| Compound | Symmetry | System | Theory | Remark | Result |
|---|---|---|---|---|---|
| MnCu₂ | P2₁/m, monoclinic | - | BEEF-vdW | - | magnetic moment 0.00 μB/atom |
| AuCoS₂ | P6₃/mmc, hexagonal | - | r2SCAN meta-GGA | doubtful | hole mass (harmonic mean over directions) 0.840 m_e |
| Mg₃Y₂Co₂ | C2/m, monoclinic | (010)-plane biaxial strain: +3% | MACE-MPA-0 (machine-learned potential) | - | volume 21.4 Å³/atom |
| ordered LaCo₂In₀.₅Ga₁.₅ | P4̄m2, tetragonal | uniaxial [001] strain of +1% | r2SCAN meta-GGA | - | calculated band gap 0.00 eV |
| HfNb2P | Cmcm | at 20 GPa | HSE06 hybrid DFT | - | density of states within about 0.2 eV of the Fermi level 0.309 states/eV per atom |
| Sr2Pt3LiBi4 | P-4m2 | - | PET-OMAD-S (machine-learned potential) | without LO-TO splitting | highest zone-center phonon 389 cm-1 |
| SrMg₂Te₃ | P3̄m1, trigonal | - | PET-OMat-S (machine-learned potential) | - | shear modulus (Hill average) 24.15 GPa; Young's modulus (Hill average) 60.54 GPa; elastic constant C11 70.19 GPa; elastic constant C12 25.33 GPa; elastic constant C13 25.90 GPa; elastic constant C33 73.73 GPa |
| ZrVS3Se | Pm | -1.5% uniaxial strain along [010] | r²SCAN+rVV10 | - | magnetic moment 0.17 μB/atom |
| A15 V₃Au | - | - | HSE03 | - | density of states within about 0.2 eV of the Fermi level 1.107 states/eV per atom; shear modulus (Hill average) 100.4 GPa; Young's modulus (Hill average) 260.5 GPa; elastic constant C11 430.4 GPa; elastic constant C12 106.1 GPa; elastic constant C44 72.07 GPa |
| Rb2Al2BiAsH2 | Pm | - | DFT (PBEsol) | - | volume 25.5 Å³/atom |
| Au6Si2O7 | C2/m | on the lattice of Ag6Si2O7 | r2SCAN meta-GGA | - | density of states within about 0.4 eV of the Fermi level 0.141 states/eV per atom |
| PbH₃F₂NOS | P1̄, triclinic | external pressure of 0.5 GPa | HISS+SOC | - | calculated band gap 6.28 eV |
| TiAu₂Zn | P4/mmm, tetragonal | using the TiAu₂Al cell parameters | PBEsol+SOC | - | magnetic moment 0.22 μB/atom |
| Hf₂PtS₂Se₄ | Cm, monoclinic | uniaxial [001] strain of -2% | r²SCAN+D3(BJ) | - | electron effective mass 1.36 m_e |
| Cu₂InGa₄ | C2/m, monoclinic | +3% biaxial strain parallel to (100), zero out-of-plane strain | r2SCAN meta-GGA | - | mean distance to the nearest neighbour 2.570 Å; shortest distance from Ga to its first shell of neighbours 2.506 Å; longest distance from Ga to its first shell of neighbours 3.200 Å |
| Na₂Cr₂O₇ | C2/m, monoclinic | - | r2SCAN meta-GGA | doubtful | electron effective mass 4.02 m_e |